Calculated properties

tetragonal Ca4Zn (space group I4/m, #87) by r2SCAN meta-GGA → ρ_calc 2.124 g cm⁻³, mean distance to the closest neighbouring atom 3.190 Å, unit-cell parameter a 9.635 Å, lattice constant c 3.801 Å, mean distance between the calcium site and the 2 closest atoms 3.190 Å